DFT results

* unsupported (110) thin film of polar orthorhombic HfO2 (space group Pmn21) with a thickness of 5 metal-atom layers, Miller indices referred to a 3.4 × 5.1 × 3.8 Å cell, under +3% biaxial strain, clean surfaces: r²SCAN+rVV10 (remark: not checked against measurements) average metal–oxygen bond distance for surface O bonded to 2 cations 2.01 Å, average Bader charge on surface O atoms bonded to 2 cations -1.27 e, average metal–oxygen bond distance for surface O bonded to 3 cations 2.16 Å, average Bader charge on surface O atoms bonded to 3 cations -1.34 e, average metal–oxygen bond distance for surface O bonded to 4 cations 2.21 Å, average Bader charge on surface O atoms bonded to 4 cations -1.33 e
* a free-standing (010) film of 6 cation layers cut from polar orthorhombic (Pca21) Hf0.5Zr0.5O2, polar axis c, Hf and Zr in alternate planes, at +3% biaxial strain, bare: r²SCAN+rVV10 (remark: not checked against measurements) average metal–oxygen bond distance for surface O bonded to 2 cations 1.98 Å, average Bader charge on surface O atoms bonded to 2 cations -1.21 e, average metal–oxygen bond distance for surface O bonded to 4 cations 2.26 Å, average Bader charge on surface O atoms bonded to 4 cations -1.38 e